First-principles data

Compound & Case & Theory & Mean length of the C-Ti bonds to the surface [Å] & Mean length of the O-Ti bonds to the surface [Å] & Mean Bader charge of a molecule's largest adsorbed fragment [e] & Change in the cell's dipole moment from the uninhibited surface (positive if its positive end points outward) [e Å] \\
\hline
clean (100)-oriented TiN surface & full inhibitor layer of acetone (bound by acetone → C3H5O* + ½ H2), in-plane cell area 1.78 nm², areal density of 3.4 molecules/nm² & r²SCAN+rVV10 & 2.54 & 1.97 & -0.64 & -0.52 \\